DFT results

- CoPt2Se6 (C2/m): r²SCAN+rVV10 (remark: elastically unstable) density 8.13 g/cm³
- rhombohedral Li4Y3AsS8 (#166): r2SCAN distance to the next valence band 0.63 eV
- V5Mn4Pd (P4/mmm): r2SCAN unscreened plasma energy of free electrons 4.28 eV, lowest plasmon 11.67 eV, sunlight absorbed by an opaque piece 43 %, daylight through a 10 nm film 25 %, width of hyperbolic range 0.00 eV, mean interband ε2 from 800 to 2500 nm 32
- hexagonal Lu2NS (#194): r2SCAN reflectance (450 nm) 27 %, reflectance (550 nm) 31 %, reflectance (633 nm) 35 %, reflectance (650 nm) 36 %
- orthorhombic Na2CdCl4 (#55): r2SCAN gap slope with pressure 44.5 meV/GPa, calculated gap slope with log volume -1.27 eV, calculated least direct gap slope with log volume -1.26 eV, hydrostatic bulk modulus 28.6 GPa
- SrLaMg4Pt2 (Amm2): r2SCAN width of hyperbolic range 0.00 eV, mean interband ε2 from 800 to 2500 nm 39
- monoclinic AgNI (#14): r²SCAN+rVV10 volume 28.3 Å³ per atom
- LaMgNi2Ge2 (P-3m1): r2SCAN bulk modulus 102 GPa